Compound; Case; Functional; Remark; Result
intermediate of the gas-phase ligand exchange W((CH3)3CN)2(N(CH3)2)2 + BH3 → WH((CH3)3CN)2(N(CH3)2) + BH2N(CH3)2; 2S+1 = 1, both reactant-side and product-side bonds present; ωB97M-V//ωB97X-D3(BJ); not checked against measurements; enthalpy at 298 K relative to the separated reactants -154.8 kJ/mol
P at the coherent Cu(111)–2 ML h-BN interface; ground-state solute site, one solute per 0.66 nm² of interface, lattice-matched at 1:1 surface cells with a 0° twist, BN strained by 0.7% and 0.7%; r2SCAN+rVV10; an idealized interface, with no sites tried inside the BN; "shortest P-Cu distance from the solute 2.48 Å; shortest P-N distance from the solute 3.23 Å; Bader charge of the P solute -0.62 e; Hirshfeld magnetic moment of the P solute 0.00 μB; Voronoi volume of the P solute 13.7 Å³"
second transition state in the aqueous cleavage of the Si-C bond of Si(OSiH3)(OH)2-CH3 (a cluster model of a low-k organosilicate) by water (helped by NH3); "3 further explicit waters, etchant at 1 mol/L, associative path; at this point: Si-C breaks and H transfer"; B3LYP-D4/C-PCM; -; "Si-C distance (bond to the leaving group) 2.602 Å; magnitude of the imaginary frequency 820 cm-1"
P63mc phase of GaN incorporating 1.2×10²¹ Sn atoms per cm³ in place of 2.78% of its N atoms; periodically repeated neutral dopants, lattice constants fixed at the undoped r2SCAN values, no SOC; LAK on r2SCAN geometries; "not checked against measurements; one dopant per cell can't show mixed charge states"; number of free carriers per dopant in the host's bands 0.00